Computed values

Q: What does DFT-r2SCAN give for MoC (space group F-43m)?
A: The magnetic moment is 0.00 μB per atom.

Task: estimate the DFT-r2SCAN result for Mn2B3(1 1 1) (space group Cmcm, No. 63).
Answer: surface energy per unit area 2.02 J m-2

Q: What does diffusion Monte Carlo on cohesion (with LDA's fixed nodes) give for BaSeF (space group Cmce, No. 64)?
A: The atomisation energy per atom calculated with diffusion QMC is 4.70 eV/atom.

Q: What does PET-MAD, by classical dynamics at 300 K give for YZr4N4 (space group I4/m, No. 87) (temperature: 1600)?
A: The coefficient of linear thermal expansion (CLTE) at 300 K from MD simulations using a universal machine-learning potential is 8.3 10⁻⁶/K.

Task: estimate the diffusion Monte Carlo on cohesion (with LDA's fixed nodes) result for AlSiCN (space group P3m1, No. 156).
Answer: atomisation energy per atom calculated with diffusion QMC 6.12 eV/atom

Q: What does DFT-HSE06 give for Ga4GeSb2Se (space group I-4, No. 82)?
A: The theoretical minimum vertical gap between the valence and conduction bands is 0.82 eV and the theoretical band gap with SOC is 0.65 eV.

Task: estimate the derived from diffusion Monte Carlo on cohesion (with LDA's fixed nodes) and from the RPA on formation and cohesion (on r2SCAN's orbitals) result for SiAs4S8 (space group F-43m, No. 216).
Answer: amount by which the random phase approximation underestimates the cohesive energy 0.07 eV/atom

Q: What does G0W0 with the Bethe-Salpeter equation (from r2SCAN) give for lithium calcium germanate (Li2CaGeO4) (space group I-42m, No. 121)?
A: The theoretical G0W0+BSE optical gap is 6.79 eV, the lowest zero-momentum exciton energy EX (G0W0/BSE) is 6.79 eV and the theoretical electron–hole binding energy counted in the optical gap E_opt is 0.59 eV.